Calculated properties

* Ge4TeO11 (P-1, no. 2), (100) facet: r2SCAN surface energy per unit area 1.05 J m-2
* PtB (P-3m1): r2SCAN shear modulus 69 GPa, Young's modulus 186 GPa